DFT results

Task: estimate the r²SCAN-D4//ωB97X-D3(BJ) result for an intermediate of the gas-phase ligand exchange WOCl4 + BH3 → WH(O)Cl3 + BH2Cl (singlet, with both the old and the new bonds) (remark: not checked against measurements).
Answer: H(298 K) − ΣH(free reactants, 298 K) -64.6 kJ mol⁻¹

Task: estimate the rev-vdW-DF2//r²SCAN+rVV10 result for H2O adsorbed on a full inhibitor layer of benzaldehyde (bound by benzaldehyde → C7H5O* + ½ H2; 2.0 per nm²) on bare W(110) slab (1.48 nm² supercell) (remark: r2SCAN+rVV10 missed its lab check on layers' densities and losses; includes a rearrangement of the surface).
Answer: energy of molecular adsorption, with negative values meaning bound -0.35 eV

Q: What does LAK on r²SCAN geometries give for an O atom (bonded to 3 In and 1 Ga at 1.89 to 2.24 Å) in amorphous In-Ga-Zn oxide (In:Ga:Zn = 2:1:1) (defect-free, quenched sample 5) (remark: such values missed their lab check; a learned potential made the glass)?
A: The oxygen-17 quadrupolar coupling C_Q is -3.23 MHz.

Task: estimate the PBE0-D3(BJ)//ωB97X-D3(BJ) result for the gas-phase dissociative ionization e⁻ + Si(OMe)2(OEt) → Si(OMe)(OEt)⁺ + OCH3 + 2 e⁻ (remark: not checked against measurements).
Answer: 0 K thermochemical threshold energy 11.05 eV

Task: estimate the r²SCAN+rVV10 result for a gain peak (mostly the scissor of NH2 bonded to Hf) in the infrared difference spectrum (after less before, reacting groups only, field normal to the surface, 20 cm-1 line width) of the step O-HfCl3* + NH3 → O-HfCl2(NH2)* + HCl (earlier: HfCl4 binds at O-H and loses Cl as HCl) on (101)-oriented alpha-cristobalite SiO2 with 4.9 Q3 Si-OH surface sites per nm² (cell area 1.6 nm²) (remark: not checked against measurements; the product may have lower forms).
Answer: increase in infrared intensity per cell (equivalent single line of the same height) 7.3 km/mol

Q: What does r²SCAN give for an O atom (bonded to 2 In and 2 Zn; 3.75 Å from the defect) at interstitial H (charge -1; as a hydroxyl; nearest metals Ga at 2.4 Å, Zn at 2.5 Å, Ga at 2.8 Å, Ga at 2.9 Å and In at 3.0 Å) in amorphous In-Ga-Zn oxide (In:Ga:Zn = 4:2:3) (remark: such values missed their lab check; a learned potential made the glass; it may ionize in a larger cell; metals trap two of the electrons, and in HSE06 such forms are almost never as stable as charge +1; includes a lasting rearrangement of the glass)?
A: The oxygen-17 quadrupolar coupling C_Q is 2.34 MHz and the ηQ is 0.38.

Q: What does r²SCAN+rVV10 give for a C atom (in a molecule with no bond to the surface; bonded to H, 2 C and Ru; one of 8 alike) of intact adsorbed Ru(EtCp)2 on NiAl(110) (clean surface) (at a coverage of 1.08/nm²)?
A: The bond distance R(C–H) is 1.08 Å, the d_C-C is 1.43 Å, the bond distance R(C–Ru) is 2.19 Å and the height above the topmost non-hydrogen atom of the adsorbate-free surface is 3.5 Å.

Q: What does PBE0-D3(BJ) give for the gas-phase reaction Ti(nBu)Cl3 → TiHCl3 + C4H8 (C4H8: 1-butene) (remark: not checked against measurements)?
A: The reaction enthalpy ΔHr at T = 298 K is 153.9 kJ mol⁻¹ and the reaction entropy at a temperature of 298 K and a pressure of 1 bar is 163 J/(mol K).

Task: estimate the CCSD(T)//ωB97X-D3(BJ) result for gaseous MgCpH (name: (cyclopentadienyl)hydridomagnesium) (remark: not checked against measurements).
Answer: IP_vert 9.02 eV and adiabatic ionization energy 8.55 eV

Task: estimate the r²SCAN on HSE06 geometries result for Co on Ga's site in wurtzite GaN [P63mc] (charge -1, spin 3/2, about C3v symmetry, nucleus: Ga with 4 N at 1.91 to 1.97 Å, 3.17 Å from the atom with the most spin, mean of 3 alike) (remark: the isotropic part lacks core polarization; in a test radical the isotropic part was over 25% off the all-electron value).
Answer: A_iso(⁶⁹Ga) 3.72 MHz and ⁶⁹Ga anisotropic hyperfine parameter b (A∥ = a + 2b) 0.64 MHz

Q: What does r²SCAN+rVV10 give for a slab model of the monoclinic HfO2 (110) surface (P21/c, free-standing, 8 cation layers) (relaxed in-plane lattice parameters, as-cut surface areas, clean surfaces) (remark: not checked against measurements)?
A: The layer-averaged cation Bader charge (cation layer 1 from the surface, mean of top and bottom) is 2.58 e, the layer-averaged cation Bader charge (cation layer 2 from the surface, mean of top and bottom) is 2.64 e, the layer-averaged cation Bader charge (cation layer 3 from the surface, mean of top and bottom) is 2.65 e and the layer-averaged cation Bader charge (cation layer 4 from the surface, mean of top and bottom) is 2.65 e.

Q: What does rev-vdW-DF2 give for CH3Cl* → CH3* + Cl* on Rh(111) (remark: this method missed its lab check)?
A: The reaction barrier measured from the adsorbed reactant is 0.80 eV and the apparent activation energy relative to the gas-phase reactant is 0.20 eV.

Task: estimate the rev-vdW-DF2//r²SCAN+rVV10 result for the reaction [C6H6N]* + HfCp(NMe2)3 → NMe2* + [C6H6N]Hf(C5H5)(NMe2)2 (HfCp(NMe2)3 = (cyclopentadienyl)tris(dimethylamido)hafnium) at a full inhibitor layer of aniline (bound by aniline → C6H6N* + ½ H2; 5.4 per nm²) on bare Cu(111) slab (1.48 nm² supercell) (remark: not checked against measurements; a surface atom is drawn up, over an unknown barrier; an inhibitor lifts off the surface, over an unknown barrier; from a constrained structure, not a true saddle).
Answer: transition-state energy referenced to the reactants at infinite separation 2.19 eV and activation barrier from the adsorbed state 2.72 eV

Q: What does LAK on r²SCAN geometries give for an In atom (bonded to 5 O; 3.29 Å from the defect) at an O vacancy (charge +2; the missing O was bonded to 1 In, 2 Ga and 1 Zn; nearest metals Ga at 2.2 Å, Ga at 2.2 Å, In at 2.3 Å, Zn at 2.7 Å and In at 3.3 Å) in InGaZnO4 (amorphous) (remark: such values missed their lab check, which had only other elements; a learned potential made the glass; the sign means little, as η is near 1)?
A: The C_Q(¹¹⁵In) is 65 MHz.

Task: estimate the transition-state theory on r²SCAN+rVV10 result for the reaction GaCl3(g) → GaCl2* + Cl* (dissociative adsorption) at the two atoms of one dimer (bare Si and bare Si) on otherwise Cl-passivated Si(001)-2×1 surface (2.36 nm² surface cell) (remark: this method missed its lab check on barriers; the saddle may be that of another motion).
Answer: decadic logarithm of the rate per available site in 1/s, from the gas phase over the barrier, at 1 Torr and 600 °C 4.2, decadic logarithm of the rate per available site in 1/s, from the gas phase over the barrier, at 1 Torr and 800 °C 3.7, decadic logarithm of the rate per available site in 1/s, from the gas phase over the barrier, at 1 Torr and 1000 °C 3.4, common logarithm of the rate constant in s⁻¹ for the adsorbed reactant to cross the barrier at 400 °C 9.2, common logarithm of the rate constant in s⁻¹ for the adsorbed reactant to cross the barrier at 600 °C 10.0 and common logarithm of the rate constant in s⁻¹ for the adsorbed reactant to cross the barrier at 800 °C 10.6

Q: What does HSE06 on r²SCAN geometries give for substitutional B on the C site at the C-core vacancy-type Frank partial in SiC [P6_3mc, no. 186] (4H polytype, b = 1/4[0001], line direction ⟨11-20⟩, fault plane (0001), lowest-energy core found, one defect every 12.3 Å along the line) (remark: the same calculation in r2SCAN missed its lab check in Si)?
A: The defect–dislocation interaction energy, attraction counted as positive, Fermi energy 0.74 eV above the valence band edge is 3.59 eV and the defect–dislocation interaction energy, attraction counted as positive, Fermi energy 2.27 eV above the valence band edge is 2.03 eV.

Task: estimate the LAK on r²SCAN geometries result for an In atom (bonded to 5 O at 2.04 to 2.35 Å) in In2O3 (amorphous) (defect-free, melt-quenched sample 1) (remark: such values missed their lab check, which had only other elements; a learned potential made the glass).
Answer: C_Q(¹¹⁵In) 302 MHz

Task: estimate the RPBE//rev-vdW-DF2 result for the reaction cyclo[CH(SiCl)CHCHCHCH]* → cyclo[CH(Si)CHCHCHCH]* + Cl* on Si/Ti-terminated C54-TiSi2(131) (axes a < b < c) (remark: not checked against measurements).
Answer: ΔEr (each adsorbed species calculated separately) -1.33 eV

Q: What does ωB97M-V//ωB97X-D3(BJ) give for dissociative electron attachment to gas-phase FeBr(CO)3 yielding Fe(CO)3⁻ + Br (remark: not checked against measurements; a ground state's spin is unsure)?
A: The 0 K thermochemical threshold energy is 1.71 eV.

Q: What does rev-vdW-DF2 give for N2 on Ru(10-11) (remark: this method missed its lab check on binding energies)?
A: The adsorption free energy in the harmonic approximation at 200 °C and 10 Pa is 0.26 eV, the adsorption free energy in the harmonic approximation at 300 °C and 10 Pa is 0.50 eV and the adsorption free energy in the harmonic approximation at 400 °C and 10 Pa is 0.75 eV.

Task: estimate the DD-PBE0 result for the Cl_O defect in amorphous Ga2O3 (O site, pre-defect bonds to Ga of 1.90/1.90/1.98 Å, EF = EC, vs. ½Cl2 and ½O2) (remark: a learned potential made the glass; not checked against measurements; one site in one model).
Answer: energy required to form the defect in charge state +1 3.81 eV and energy required to form the defect in charge state -1 3.24 eV

Task: estimate the r²SCAN+rVV10//rev-vdW-DF2 result for cyclo[CH2CH2CH2CHCH] adsorbed on Ni/Si-terminated NiSi(010) (axes b < a < c) (remark: the same calculation in rev-vdW-DF2 missed its lab check).
Answer: E_ads (negative if bound) -2.30 eV and ΔE_form (ref. CH4(g) and H2(g)) 3.12 eV

Task: estimate the r²SCAN molecular dynamics result for the recoil ejection of SiF from the surface of rearranged configuration of F- and NH-bearing amorphous Si3N4 (recoil: 16.52 eV to whole SiF, direction: outward normal, Si-N bonds to surface: 3, depth of group's Si below highest atom: 1.49 Å, cell: 1.16 nm², temperature: 0 K, one trajectory) (remark: a learned potential made the glass).
Answer: Δz(SiF, t = 81.41 fs) 3.52 Å and Δz(SiF, t = 103.91 fs) 4.03 Å

Task: estimate the rev-vdW-DF2 result for parallel-stacked bilayer H-MoTe2 sliding from AbA BcB to AbA CaC (0.5 GPa pressure applied perpendicular to the layers, first letter is the lowest site, anion sites in capitals) (remark: not checked against measurements; sensitive to the choice of valence shells).
Answer: shear domain-wall energy per unit length in the FK model 1.010 eV/nm, tensile domain wall energy γDW from the Frenkel-Kontorova model 1.618 eV/nm and tensile domain wall width (Frenkel-Kontorova model) 4.73 nm

Task: estimate the HSE06 on r²SCAN+rVV10 geometries result for wurtzite Al0.75Sc0.25N with Be on 18.8% of the cation sites and compensating vacancies on 6.25% of the N sites (zero external stress, random alloy modelled by one Al27Sc12Be9N45 SQS) (remark: this method missed its lab check).
Answer: theoretical band gap Eg (counting any defect levels) 3.1 eV

Q: What does PBE0-D3(BJ) give for gaseous MgCp2(PH3)?
A: The permanent dipole moment is 0.87 D, the HOMO level is -6.43 eV, the theoretical E_LUMO − E_HOMO is 6.10 eV, the zero-point vibrational energy is 505.3 kJ mol⁻¹, the entropy at 298 K and standard pressure is 517 J/(mol K) and the harmonic frequency of the strongest IR band is 798 1/cm.

Q: What does HSE06 give for an O vacancy near the interface of Al2O3 on 4H-SiC(0001) (2.2 Å into the amorphous Al2O3 from interface 2, the C face, (000-1), of 4H-SiC against Al2O3, at a site bonded to 3 Al) (remark: one site in one model)?
A: The spin-only total magnetic moment of the supercell, charge state +2 is 0.00 Bohr magnetons and the shortest Al-Al distance across the vacancy in charge state +2 is 3.22 Å.

Q: What does transition-state theory on optB88-vdW//r²SCAN+rVV10 give for tetrakis(dimethylamido)molybdenum adsorbed on a full inhibitor layer of acetic acid (bound by AcOH → C2H3O* + O* + ½ H2; 3.9 per nm²), less one molecule per cell, on bare Mo(110) (1.54 nm² cell) (remark: not checked against measurements; each molecule is taken to wait as the bound ion; its electronic state is in doubt; the adsorbed precursor is ionized, so this holds only at about one per cell; with estimated vibrations)?
A: The molecular desorption activation energy from the local Arrhenius slope at 250 °C is 1.65 eV, the lg(k_des/s⁻¹), molecular desorption, T = 150 °C is -1.1, the lg(k_des/s⁻¹), molecular desorption, T = 250 °C is 2.7 and the lg(k_des/s⁻¹), molecular desorption, T = 350 °C is 5.3.

Q: What does LDA give for TiO2 crystallized in the anatase phase ((001) film clamped to the lattice of SrVO3, space group I41/amd, the ideal anatase cell's axes a ≤ b) (remark: the same calculation in r2SCAN+rVV10 missed its lab check; r2SCAN+rVV10 missed a lab check of how strain shifts anatase's soft mode)?
A: The a-axis soft-mode frequency is 223 1/cm, the wavenumber of the soft transverse optical phonon polarised along b is 223 1/cm, the soft-mode frequency along the c axis is 353 1/cm, the soft-mode fraction of the ionic dielectric tensor component ε_ion,aa is 0.84, the ratio of the soft-mode dielectric strength to the ionic permittivity along b is 0.84 and the soft-mode fraction of the ionic dielectric constant along c is 1.

Task: estimate the r²SCAN-D4/SMD//B3LYP-D4 result for the aqueous cleavage of the Ge-Ge bond of Ge(GeH3)2(OH)-GeH3 (a cluster model of germanium) by HF2⁻ (3 further explicit waters, etchant at 1 mol/L, direct path with no adduct) (remark: this method missed its lab check; ωB97M-V's barriers for Ge and SiGe are far above those from measured etch rates).
Answer: activation free energy at 25 °C (largest rise from the reactants or any earlier minimum) 116.2 kJ mol⁻¹ and base-10 logarithm of the per-bond Eyring rate in s⁻¹ at 25 °C and an etchant concentration of 1 mol L⁻¹ -7.6

Q: What does ωB97M-V/SMD//B3LYP-D4 with 12 explicit outer waters and a learned potential's vibrations give for the aqueous conversion of [In(NO3)3(H2O)3] (octahedral, singlet, ligand bound by 3 O) to [In(NO3)3(H2O)2] (pentagonal bipyramidal, singlet, ligand bound by 5 O) (balanced by liquid water; ligand, in any protonation state: nitrate) (remark: not checked against measurements; unsure by about 10 kJ/mol; a species may have a lower form)?
A: The standard Gibbs energy difference (products − reactants) at 25 °C is 15.0 kJ mol⁻¹.

Q: What does rev-vdW-DF2 give for the reaction Mo((CH3)3CN)(N(CH3)2)2* → Mo((CH3)3CN)(N(CH3)2)* + N(CH3)2* on Si-terminated hexagonal MoSi2(10-11) (remark: this method missed its lab check; only an estimate, as no saddle converged)?
A: The reaction barrier measured from the adsorbed reactant is 0.40 eV.